Computed values

When the (114) surface of BeSiSb2 (I-42d) is calculated with r2SCAN+rVV10, the surface energy is 0.97 J/m².